Computed values

Calculations on SrMn$_2$N$_2$ in P$\bar{3}$m1, no. 164 with r²SCAN yield a net magnetization of 0.0 μB/atom. With HSE06, we obtain for LiMnO$_3$ in C2/m, no. 12 a net magnetization of 0.0 μB/atom. With r2SCAN+U, we obtain for ZnAlCrO$_4$ in Imma, no. 74 a net magnetization of 0.0 μB/atom. Calculations on Rb2Na4O3 in P-3m1 with r2SCAN+rVV10 yield a net magnetization of 0.0 μB/atom. With r²SCAN, we obtain for ScPt2In in Fm-3m a net magnetization of 0.0 μB/atom. With r²SCAN, we obtain for Sr$_2$LaTa$_3$O$_{11}$ in Immm, no. 71 a net magnetization of 0.0 μB/atom. With r²SCAN, we obtain for CaCo$_2$B$_2$ in Pnma, no. 62 a net magnetization of 0.0 μB/atom. With r²SCAN, we obtain for Mn$_4$FeCo$_2$Pt in P4/nmm, no. 129 a net magnetization of 0.0 μB/atom. Calculations on alpha-tungsten semicarbide in P$\bar{3}$m1, no. 164 with r2SCAN+rVV10 yield a net magnetization of 0.0 μB/atom. With r2SCAN+U, we obtain for Ni3SiO5 in P-31m a net magnetization of 0.0 μB/atom. With r²SCAN, we obtain for Mn5TiN4 in P4/mmm (remark: the magnetic order is undecided) a net magnetization of 0.0 μB/atom. With r²SCAN, we obtain for Ba$_3$MnN$_3$ in P6$_3$/m, no. 176 a net magnetization of 0.0 μB/atom. Calculations on LiScTiO$_4$ in P1, no. 1 with r2SCANh yield a net magnetization of 0.0 μB/atom. Calculations on LiAsTeS in C2, no. 5 with r2SCAN+D4 yield a net magnetization of 0.0 μB/atom. With r²SCAN, we obtain for YFe6Al6 in Immm a net magnetization of 0.9 μB/atom. Calculations on MgPtCuIn$_3$ in C2, no. 5 with PBE yield a net magnetization of 0.0 μB/atom. With HSEsol, we obtain for Rb$_2$PtBrCl$_3$ in Amm2, no. 38 a net magnetization of 0.0 μB/atom. With PBE, we obtain for Nb$_2$VGa in P4$_2$/mmc, no. 131 a net magnetization of 0.3 μB/atom. Calculations on Al$_3$VO$_6$ in R$\bar{3}$, no. 148 with r2SCAN+U (remark: the magnetic order is undecided) yield a net magnetization of 0.0 μB/atom. With r2SCAN+U, we obtain for K$_2$Al$_2$V$_2$O$_9$ in P$\bar{3}$m1, no. 164 a net magnetization of 0.0 μB/atom. With r2SCAN+rVV10, we obtain for InTeBr in P2$_1$/c, no. 14 a net magnetization of 0.0 μB/atom. Calculations on YCo2Ga3 in P6/mmm with r²SCAN yield a net magnetization of 0.0 μB/atom. With r²SCAN, we obtain for Ba3P2Se8 in C2 a net magnetization of 0.0 μB/atom. With r²SCAN, we obtain for Nd$_2$(O$_2$)$_3$ in R$\bar{3}$c, no. 167 (remark: 4f moments left out) a net magnetization of 0.0 μB/atom. In the lab, NdN (Fm-3m) shows a saturation moment per atom of 1.55 μB (NaCl type, 0 K). Calculations on neodymium mononitride in Fm$\bar{3}$m, no. 225 with PBE (remark: 4f moments left out) yield a net magnetization of 0.0 μB/atom. With PBEsol, we obtain for Rb$_2$Tl$_8$S$_5$ in I422, no. 97 a net magnetization of 0.0 μB/atom. With r2SCAN+D4, we obtain for TiGeSe$_3$ in Pnma, no. 62 a net magnetization of 0.0 μB/atom. Calculations on MnTa2N4 in Fd-3m with r²SCAN yield a net magnetization of 0.0 μB/atom. Calculations on BaPtP in P2$_1$3, no. 198 with r²SCAN yield a net magnetization of 0.0 μB/atom. Calculations on enargite-type copper(I) tetrathiophosphate with r2SCAN+rVV10 yield a net magnetization of 0.0 μB/atom. With r²SCAN, we obtain for Na2S in Cmce a net magnetization of 0.0 μB/atom. Calculations on CsOH·2H$_2$O in I4mm, no. 107 with r²SCAN yield a net magnetization of 0.0 μB/atom.